Computed values

Compound, Space group, Case, Method, Remark, Result
layered hexagonal (held flat) AlN with In on 4.17% of the cation sites, -, "stress-free, one quasi-random Al46In2N48 cell", r²SCAN+rVV10, not checked against measurements, a-axis lattice parameter 3.306 Å; lattice constant c 4.183 Å
Ag-doped Σ5 (001) twist grain boundary in fcc Cu, -, "replacing Cu at the most compressed boundary site, coverage of one solute atom per 0.64 nm²", r²SCAN, this method missed its lab check, "dopant or impurity segregation energy, bulk Cu substitutional site as zero (negative if trapped) 0.01 eV"
"Si2H6/a-Si3N4 (4.3 NH2 nm⁻², 4.3 NH nm⁻²)", -, "molecular adsorption, coverage 0.86 nm⁻²", r²SCAN+rVV10, "one small patch, and a learned potential made the glass; the surface is metastable, as it has a lower form; some Bader basins are ill defined", net atoms-in-molecules (Bader) charge on the adsorbate -0.02 e
neutral Li atom interacting with a neutral Ru atom in vacuum, -, best candidate found for the electronic ground state, scalar-relativistic r²SCAN, -, energy separation of the two lowest-lying electronic configurations found at an internuclear distance of 1.5 Å 0.16 eV; energy separation of the two lowest-lying electronic configurations found at an internuclear distance of 1.6 Å 0.15 eV; energy separation of the two lowest-lying electronic configurations found at an internuclear distance of 1.8 Å 0.24 eV; energy separation of the two lowest-lying electronic configurations found at an internuclear distance of 2 Å 0.27 eV
alpha-quartz SiO2, "P3_221, No. 154", "complex formed by copper at an interstitial site and carbon substituting for silicon (Cu_i–C_Si), global-minimum configuration found for each charge state", DD-r²SCAN, not checked against measurements, "defect relaxation volume in charge state +1 at EF = E_VBM -25.3 Å3; ΔV_rel (q = +1, EF = EC) -4.6 Å3; rate of change of the formation energy with equibiaxial tensile strain in (001), charge +1, Fermi level at the top of the valence band 88 meV/%; minimum ∂E_form/∂ε over orientations, uniaxial tension along [100] with lateral relaxation, charge state +1, Fermi level at Ev 2 meV/%; max. dE_f/dε over orientations (uniaxial stress ∥ [100], tensile ε > 0, q = +1, EF = E_VBM) 55 meV/%"
reaction H2* → 2 H* on Al/Sc-terminated Al3Sc(111) precovered with 10.3 H per nm², -, simulation cell of 1.16 nm² in the surface plane, rev-vdW-DF2, not checked against measurements, ΔE_rxn (species adsorbed separately) -0.07 eV
one Pb atom on free-standing monolayer 1H-MoS2 with two neighbouring S vacancies in the upper face, -, where it lands from below, r²SCAN+rVV10, this method missed its lab check, h above the central plane of the sheet -3.46 Å
gaseous Al(CH3CH(CH2)CH3)2I, -, -, PBE0-D3(BJ), -, electric dipole moment 2.09 D; energy of the highest occupied molecular orbital (HOMO) -7.10 eV; calculated H-L gap 6.19 eV; zero-point vibration energy 638.5 kJ mol⁻¹; molar entropy in the standard state at 298 K 516 J/(mol K)
M-phase (P21/c) HfO2 (110) film with 8 layers of metal ions and vacuum on both sides, -, "Cl substituted for O at 2 Cl per O, 1 O replaced per 38 Å² on each face", one-shot HSE06 on r²SCAN+rVV10 orbitals and geometries, not checked against measurements; the k-mesh can miss a band edge, Eea relative to the bulk conduction-band edge (mean of both sides) 3.84 eV
C2H4 adsorbed on the fluorinated α-Al2O3(0001) surface with a bridging F density of 15.3 nm⁻², -, "molecular adsorption, coverage 0.73 nm⁻²", ωB97M-V//r²SCAN+rVV10, not checked against measurements, E_ads (negative for stable adsorption) -0.19 eV
aqueous-phase [Al(C2O4)2(H2O)2]−, -, "octahedral, singlet, ligand bound by 4 carboxyl O; ligand, in any protonation state: oxalate", B3LYP-D4/C-PCM with no outer waters, -, distance from the most positive H to its bonded O atom 0.972 Å; zero point energy EZP 276.7 kJ mol⁻¹; Al coordination number 6
"PtCl2(CO)2 + SiF2 → Pt(SiClF2)Cl(CO)2 (insertion, gas phase)", -, -, PBE0-D3(BJ)//ωB97X-D3(BJ), the same calculation in ωB97M-V missed its lab check on transition metals' reaction enthalpies, 298 K reaction enthalpy -271.9 kJ mol⁻¹
GaN, -, "gold at an interstitial site (Au_i), total magnetic moment 0 μB for q = +1 and 1 μB for q = 0, metastable configuration at q = +1", HISS, such values missed their lab check, "Franck–Condon shift dFC in charge state +1, from the geometry of charge state 0 0.97 eV; Huang–Rhys factor in charge state +1, starting from the geometry of charge state 0 56; ħΩ (charge +1, +1/0 configuration coordinate) 15 meV; ħΩ (charge 0, +1/0 configuration coordinate) 22 meV; FWHM at 0 K of the luminescence from hole capture by a centre of charge 0 0.36 eV"
neutral F atom interacting with a neutral Sn atom in vacuum, -, "classical trajectories on the repulsive branch of the lowest potential curve found, at the stated c.m. energy", scalar-relativistic PBE0, not checked against measurements, momentum transfer cross-section σmt at a collision energy of 100 eV 3.23 Å²; momentum transfer cross-section σmt at a collision energy of 300 eV 1.92 Å²; momentum transfer cross-section σmt at a collision energy of 1000 eV 0.946 Å²; momentum transfer cross-section σmt at a collision energy of 3000 eV 0.439 Å²
the reaction AlCpI2* → AlCpI* + I* on Al/Rh-terminated RhAl(110), -, -, r²SCAN+rVV10//rev-vdW-DF2, "the same calculation in rev-vdW-DF2 missed its lab check; the barrier may be far too high, as the path may not begin at the reactant's lowest pose; no saddle, as the path falls straight to the products; further bonds break past the saddle", "energy of the highest point on the proposed path relative to the adsorbed reactant 0.65 eV; highest energy on the proposed pathway, relative to the vapour-phase reactant -2.85 eV"
WSi2, "I4/mmm, No. 139", "C11b crystal, stretched equibiaxially in the (110) plane, thickness unconstrained", r²SCAN, -, "minimum phonon frequency over q-points commensurate with a small supercell at a biaxial strain of 8% (excluding acoustic modes at Γ, imaginary given as negative) 1.62 THz"
neutral Ar atom interacting with a neutral Zn atom in vacuum, -, "most stable electronic state found, E = 0 for the dissociated atoms", scalar-relativistic LDA, not checked against measurements, interatomic potential energy U(r) at r = 3 Å 0.001 eV; interatomic potential energy U(r) at r = 3.25 Å -0.034 eV; interatomic potential energy U(r) at r = 3.5 Å -0.041 eV
Cl adatom on Rh(111) precovered with 11.9 Zn atoms per nm², -, simulation cell of 1.01 nm² in the surface plane, rev-vdW-DF2, "the surface itself rearranges; the layer rearranges into a higher form than its reference, and a lower one may exist", minimum adsorbate–surface Cl–Zn distance 2.35 Å
B-Ta2O5, -, "phosphorus substituting for oxygen (P_O), Wyckoff position 8f, coordinated by 2 Ta at 1.92 Å on average, all Δμ = 0", HSE06, not checked against measurements, "defect formation energy ΔHD,q (q = +5, EF = EV) -10.64 eV"
BCl3 + CH3CH(CH3)OH → BCl2OCH(CH3)2 + HCl (gas-phase protonolysis), -, -, transition-state theory with Eckart tunneling on ωB97M-V//ωB97X-D3(BJ), this method missed its lab check on rates, log10 of the high-pressure-limit rate constant (cm³ molecule⁻¹ s⁻¹) at 100 °C -16.9; log10 of the high-pressure-limit rate constant (cm³ molecule⁻¹ s⁻¹) at 200 °C -16.5; log10 of the high-pressure-limit rate constant (cm³ molecule⁻¹ s⁻¹) at 300 °C -16.2; log10 of the high-pressure-limit rate constant (cm³ molecule⁻¹ s⁻¹) at 400 °C -15.9
interstitial O in amorphous In-Zn oxide (In:Zn = 1:3), -, -, HISS, "a learned potential made the glass; not checked against measurements, and a related check on crystals missed", site-to-site variation (standard deviation) of the 0/-2 defect level 0.16 eV; std. dev. among sites of the 0/-2 transition energy level w.r.t. the VBM 0.18 eV
the reaction MoO2F* → MoO2* + F* on Mo(110), -, -, harmonic transition-state theory on RPBE//rev-vdW-DF2, -, "log10 kf(200 °C) in s⁻¹ 3.6; log10 kf(300 °C) in s⁻¹ 5.0; log10 kf(400 °C) in s⁻¹ 6.1; log10 of the site-normalized backward rate constant in s⁻¹ at unit coverages, 300 °C 8.3"
Au, "Fm-3m, No. 225", Ti substituting for Au at the unstable stacking fault for 1/6[11-2] slip on (111), r²SCAN, -, magnetic moment of the titanium atom on the lattice site closest to the fault 0.77 Bohr magnetons; magnetic moment of Ti far from the fault 0.70 Bohr magnetons
the gas-phase silylation CuCl + Si2H6 → Cu(SiH3) + SiH3Cl, -, -, CCSD(T)//ωB97X-D3(BJ), "not checked against measurements; the saddle lies below the separated products; its basis overbinds saddles with such heavy atoms, so the barrier is probably too low", 298 K activation enthalpy for the singlet channel measured from the separated-reactant asymptote -30.1 kJ mol⁻¹